First-principles data

Within GGA-PBEsol, As₃In₅S₃ (Pmm2, orthorhombic) is found to have an optical transition energy (median) of 3.811 eV.
Within GGA-PBEsol, BaSrIn4O8 (Pm) (at 4 GPa) is found to have a theoretical minimum direct band gap of 2.355 eV.
Within PET-OMat-S (machine-learned potential), La₂PdPtY₃ (P-1, triclinic) (+0.75% biaxial strain in the (001) plane) is found to have a volume of 28.7 Å³ per atom.
Within r2SCAN+D4, CH₇N₇O₄ (Pc, monoclinic) (-1% biaxial strain in the (001) plane) (remark: doubtful) is found to have a harmonic mean of the directional hole effective masses of 4.423 mₑ.
GeSSe₃Sn (P2₁/m, monoclinic) was studied in DFT-LDA (remark: doubtful: it includes the strain energy of another functional's geometry), where its E_form equals -0.27 eV atom⁻¹.
In experiments on unstrained Sn (α), the band gap is 0.0 eV (0 K, direct). Within r2SCAN+D3(BJ), Sn (Cmcm) (-3% biaxial strain in the (001) plane) is found to have a theoretical energy band gap of 0.00 eV.
AlCu₂InSSe₃ (P1, triclinic) was studied in PET-OMAD-S (machine-learned potential), where its E_form equals -0.54 eV atom⁻¹.
Within GGA-PBEsol, LaEuAg2Cu2Ge4 (C222) (on the lattice of SrEuAg2Cu2Ge4) is found to have a magnetic moment per atom of 0.68 μB per atom.
CuNiPdSi₃Y₃ (P-6, hexagonal) (+2.4% biaxial strain in the (0001) plane, other dimensions held) was studied in DFT-LDA, where its density of states within about 0.2 eV of the Fermi energy equals 0.344 states/eV per atom.
Within r2SCAN+SOC, RhPtAgAl (F-43m) (at 15 GPa) is found to have a volume of 14.1 Å³ per atom.
Cl₆HgMnNa₂ (R3, rhombohedral) was studied in DD-r2SCANH, where its magnetic moment per atom equals 0.50 μB per atom.
BaPd₂Si₂ (P4/nmm, tetragonal) was studied in MACE-MPA-0 (machine-learned potential), where its lowest q = 0 optical phonon frequency ν_opt (minus sign if imaginary) equals 43.95 cm^-1.
Within r²SCAN, AgAu₅Sb (P4/mmm, tetragonal) (-4.5% biaxial strain in the (100) plane, other dimensions held) (remark: doubtful) is found to have a strain energy per atom of 67.17 meV/atom.
Fe₄Pd₄Pt₅ (I4/m, tetragonal) was studied in PET-OMat-S (machine-learned potential), where its C44 equals 91.80 GPa, its Poisson's ratio from the Hill-averaged bulk and shear moduli equals 0.343, its isotropic aggregate V_P equals 4.381 km/s, its polycrystalline shear wave velocity equals 2.144 km/s and its Debye temperature (elastic) equals 293.1 K.
AuCuLaSn₂ (I-4m2, tetragonal) was studied in GGA-PBEsol (remark: without LO-TO splitting), where its highest phonon wavenumber at q = 0 (without LO–TO splitting) equals 199 cm^-1.
CrP₂ (P-6m2, hexagonal) was studied in HSE, where its electron effective mass equals 0.61 mₑ.